## Mo(110), with half a layer of O in threefold hollows (2×1), C atom (bonded to 3 F and C; one of 2 alike) of intact adsorbed hexafluoroacetylacetone (enol), coverage 0.89 per nm²
RPBE ΔSCF on r2SCAN+rVV10 geometries results
remark: not checked against measurements; at best metastable, as a reacted form is lower
core-level C 1s binding-energy shift (relative to C bonded to 3 F and C in gaseous Hhfac, 1.34, 1.34, 1.34 and 1.52 Å from its heavy neighbours, after adding the adsorbate-free surface's work function): -2.35 eV